Relaxed structures from a DFT study of a free-standing 0.44 nm thick (10-10) film of Pt2Al3 (P-3m1); 4 atomic layers, both faces Al-terminated

They can include metastable forms, forms that only their symmetry keeps from distorting, and reference structures, such as a clean host or a free molecule. Many lattices were held, and may come from another functional.

A film (4 Al and 2 Pt atoms), relaxed in PBEsol:
6
Lattice="4.2083 0 0 0 5.1893 0 0 0 18.6" pbc="T T F"
Al 2.104 0.247 7.526
Pt 0 0.812 8.635
Al 0 3.331 8.743
Al 2.104 1.858 9.857
Pt 2.104 4.377 9.965
Al 0 4.942 11.074

A film (4 Al and 2 Pt atoms), relaxed in r2SCAN:
6
Lattice="4.2083 0 0 0 5.1893 0 0 0 18.6" pbc="T T F"
Al 2.104 0.244 7.535
Pt 0 0.811 8.616
Al 0 3.328 8.746
Al 2.104 1.861 9.854
Pt 2.104 4.378 9.984
Al 0 4.945 11.065
